crystal	space group	system	functional	remark	result
gas-phase reaction PtMe2(cod) + H2O → PtMe(OH)(cod) + CH4	-	cod: 1,5-cyclooctadiene	PBE0-D3(BJ)	not checked against measurements	reaction enthalpy at 298 K -24.8 kJ/mol; reaction entropy at 298 K and 1 bar -10 J/(mol K)
product complex of the gas-phase reaction Si(OCH3)3(CH2CH2CH3) + SiF(OH)(OSiH3)2 → Si(OCH3)2(CH2CH2CH3)(OSiF(OSiH3)2) + CH3OH	-	singlet; second reactant: a molecular model of a silanol beside a fluoride; surface modeled: silica	ωB97X-D3(BJ)	-	Si-O distance (bond that the reaction breaks) 3.64 Å; Si-O Mayer bond order (bond that the reaction breaks) 0.00; H-O distance (bond that the reaction breaks) 2.72 Å; H-O Mayer bond order (bond that the reaction breaks) 0.00; Si-O distance (bond that the reaction forms) 1.62 Å; Si-O Mayer bond order (bond that the reaction forms) 1.15
CH3NH adsorbed on Rh(111)	-	-	r²SCAN+rVV10//rev-vdW-DF2	the same calculation in rev-vdW-DF2 missed its lab check; the slab's lower magnetic state isn't used	formation energy (against CH4(g), NH3(g) and H2(g)) 0.32 eV
the reaction MoOF2* → MoF2* + O* on Mo(110)	-	-	RPBE//rev-vdW-DF2	this method puts whole depositions too far uphill	reaction energy (each species adsorbed separately) -0.63 eV
clean Ru(0001)	-	F atom (bonded to C) of intact adsorbed CF, coverage = 0.99/nm2	PBEsol ΔSCF on r²SCAN+rVV10 geometries	its lab check passed, but had no case like this	core-level F 1s binding energy (from the Fermi level, calibrated to one measured line) 685.47 eV
scission of RhH(PF3)3* into Rh(PF3)3* and H* on Si-terminated MnP-type RhSi(011) (cell axes ordered b < a < c)	-	-	r²SCAN+rVV10//rev-vdW-DF2	the same calculation in rev-vdW-DF2 missed its lab check	activation barrier from the adsorbed reactant 0.04 eV
am-Ga2O3	-	O atom (bonded to 3 Ga at 1.82 to 2.07 Å), quenched, defect-free, sample ID 4	r2SCAN meta-GGA	such values missed their lab check; a learned potential made the glass	quadrupole coupling C_Q of ¹⁷O 4.80 MHz; field-gradient asymmetry η 0.45
Ir_4/α-cristobalite SiO2(101), F coverage 4.9 per nm²	-	best structure from the search, no reaction with the substrate	DFT (PBEsol)	the same calculation in r2SCAN+rVV10 missed its lab check; an atom lies within the surface; rests on an intact structure that is metastable against reacting with the surface	binding energy per atom against isolated adatoms (positive if bound) 2.83 eV
O3 on O-precovered Ir(111) (5.8 O/nm²)	-	supercell area of 1.03 nm²	rev-vdW-DF2	an adsorbed state may be short-lived; it may split as it lands	net Bader charge on the adsorbate -0.76 e; work function change on adsorption 0.32 eV; highest harmonic wavenumber of the adsorbate 743 cm-1
La4MgIr	F-43m	r2SCAN structure	LAK	-	mean Fermi velocity 1.87 ×10⁵ m/s
an isolated pair of neutral C and Pd atoms	-	lowest electronic state found, relative to the separate atoms	scalar-relativistic PBE0	not checked against measurements	interaction energy (0.45 Å apart) 770.2 eV; interaction energy (0.5 Å apart) 574.7 eV; interaction energy (0.6 Å apart) 325.7 eV; interaction energy (0.7 Å apart) 179.5 eV; interaction energy (0.8 Å apart) 98.45 eV; interaction energy (0.9 Å apart) 54.00 eV
CNH2(ads) → CNH(ads) + H(ads) on Ni-terminated δ-Ni2Si(100) (axes b < a < c)	-	-	RPBE//rev-vdW-DF2	-	activation barrier from the adsorbed reactant 0.95 eV
4H-SiC	P63mc	C on Si's site next to interstitial H, 4H polytype, charge 0, Cs symmetry, local vibrational mode: the 5th highest of 5, mostly of atoms other than the defect's H and C, in a phonon gap	r2SCAN meta-GGA	-	share of the mode's kinetic energy (on a C 1.10 Å from the defect's H) 0.47; share of the mode's kinetic energy (on a nearby Si, the highest in share of 3 such) 0.07; share of the mode's kinetic energy (on a nearby Si, the 2nd highest in share of 3 such) 0.07; share of the mode's kinetic energy (on a nearby Si, the 3rd highest in share of 3 such) 0.06; share of the mode's kinetic energy (on the defect's H) 0.04; share of the mode's kinetic energy (on the defect's C) 0.03
perovskite SrTiO3 with 1 Ca for Ti and 1 O vacancy in 8 formula units	-	lowest arrangement found, stress-free, space group P1, pseudocubic axes a ≤ b ≤ c	DFT (PBEsol)	the same calculation in r2SCAN+rVV10 missed its lab check; the cell is polar, so this may be a frozen ferroelectric's response; omits the quantum motion that keeps real SrTiO3 non-polar	soft-mode frequency along a 122 cm-1; soft-mode frequency along b 38 cm-1; soft-mode frequency along c 139 cm-1; soft-mode share of the ionic permittivity along a 0.10; soft-mode share of the ionic permittivity along b 0.22; soft-mode share of the ionic permittivity along c 0.10
Ag solute at the Cu(111)∥BLG coincidence-lattice interface	-	one solute atom in 0.66 nm², cells matched 12:13 at the surfaces, in-plane twist 16.1°, graphene strains -1.5% and -1.5%	r²SCAN+rVV10	not checked against measurements; an idealized interface, with no sites tried inside the graphene	free-surface segregation energy from a substitutional site in bulk Cu (negative if bound) (solute on the graphene fracture surface) 2.31 eV
gas-phase reaction SiH2(NEt2)2 + HF → SiHF(NEt2)2 + H2	-	-	PBE0-D3(BJ)	not checked against measurements; the barrier from the reactants' complex may be much higher	activation enthalpy at 298 K (one step, from separated reactants) 89.8 kJ/mol; activation entropy at 298 K and 1 bar (one step, from separated reactants) -158 J/(mol K)